Simulation summary

Formula  Space group  System  Method  Remark  Result
CdHg2Te3  Cc  (010) surface, 13.8 Å film  N12  -  theoretical lowest direct bandgap 0.532 eV
CaIrB  C2/m  (100) surface, 10.5 Å film  HISS  doubtful: it includes the strain energy of another functional's geometry  specific surface energy 1.98 J/m^2
Mn₃GaVSe₈  R3m, #160  point defect v_Se⁰ (next to 1 Ga and 3 Mn), periodic cell with 26 atoms  LDA  -  density of states within about 0.4 eV of the Fermi energy 0.530 states/eV per atom; near-EF spin polarization 55.78 %; net spin magnetization integrated over the cell 25.61 μ_B; maximum spin magnetic moment on a single atom 4.027 μ_B
Ba3Ca  P-6m2  (11-20) surface, 4.2 Å film  r2SCAN  doubtful: a label or description may not fit the structure that was computed  specific surface energy 0.36 J/m^2
Ba₂Rh  P4₂/mnm, #136  point defect Baᵢ⁰, 24-atom supercell, Ba-rich conditions  SevenNet-0 (machine-learned potential)  -  E_form 0.01 eV
SnSe  P2₁/m, #11  atomically thin sheet, thickness 1 layer  r2SCAN+rVV10  -  formation energy from the elements -0.32 eV atom⁻¹
Mo₂SSe₂Te  -  point defect V_Mo⁰ (next to 2 S, 2 Se and 2 Te) in a sheet, periodic cell with 36 atoms  HSE06  -  theoretical largest energy gap near the Fermi level 0.528 eV
HfTa4Si3  I4/mcm  (101) surface, 11.3 Å film  HISS  -  density of states within about 0.2 eV of the Fermi energy 0.394 states/eV per atom
MgTiTa  P4/nmm, #129  (110) slab, t_film = 9.2 Å  r2SCAN  -  density of states within about 0.2 eV of the Fermi energy 1.038 states/eV per atom
hexagonal GdInO₃  -  -  OFR2  -  maximum spin magnetic moment on a single atom 6.645 μ_B
Cd₅Zn₂S₇  P1, #1  point defect Al_Cd (site 5 of 5), 1 out of 10  PBEsol  -  substitution energy 0.07 eV
Zr₅Te₆  P3̄m1, #164  point defect Cl_Te (site 1 of 3), 1 out of 18  PBEsol  -  substitution energy -0.11 eV
MnN  I4/mmm, #139  point defect O_N, 1 out of 16  r2SCAN  -  substitution energy -2.36 eV
Hf₃TiIn  Cmcm, #63  -  HSE06  doubtful: it includes the strain energy of another functional's geometry  formation energy from the elements -0.07 eV atom⁻¹
ζ-Cu₁₀Sn₃  P6₃/m, #176  point defect Ga_Sn, 1 out of 6  HSE06  doubtful: it includes the strain energy of another functional's geometry  substitution energy -0.27 eV
MgCu2In  P63/mmc  Ag substituting for Cu, 1 in 12  PBEsol  -  substitution energy -0.01 eV
Y2CrAgC  P4/mmm  -  r2SCAN  -  density of states within about 0.4 eV of the Fermi energy 0.419 states/eV per atom; near-EF spin polarization -5.90 %; maximum spin magnetic moment on a single atom 2.489 μ_B
L12 Pd₃Sn  Pm3̄m, #221  point defect Zr_Pd, 1 out of 24  SOGGA  doubtful: it includes the strain energy of another functional's geometry  substitution energy -0.48 eV
Mg3HfPd4  P4/mmm  -  MS-PBEl  -  density of states within about 0.2 eV of the Fermi energy 0.483 states/eV per atom
chalcopyrite-type ZnSnP₂  -  point defect W_Sn, 1 out of 8  HSE06  doubtful: it includes the strain energy of another functional's geometry  substitution energy 1.96 eV
Cd₄HgSeTe₄  Imm2, #44  (100) slab, t_film = 9.1 Å  rev-vdW-DF2  -  EA 4.34 eV
YScAuAg  F4̄3m, #216  point defect Oᵢ⁰, 32-atom host supercell, chemical potentials taken from the elemental phases  PBEsol  doubtful: a label or description may not fit the structure that was computed  E_form -3.84 eV
Mg₂Si  Pnma, #62  (010) slab, t_film = 6.3 Å  PBEsol  -  specific surface energy 1.03 J/m^2
Pd2Si  P4/nmm  (100) surface, 9.3 Å film  PBEsol  -  specific surface energy 1.51 J/m^2